Calculated properties

Within r2SCAN meta-GGA, Na₂Ga₂GeS₆ (Fdd2, No. 43) is found to have an E_f of -0.97 eV atom⁻¹.

KCu₄AsS₄ (P2₁, No. 4) was studied in RPBE (remark: it relaxed far from the starting structure), where its E_f equals -0.34 eV atom⁻¹.